Calculations on orthorhombic MgIn3Pt4Zn4 intermetallic (space group Pmm2, #25) with PBE (remark: doubtful: it includes the strain energy of another functional's geometry) yield a mixing enthalpy with respect to Imma MgPtZn and Imma InPtZn of -18.21 meV/atom.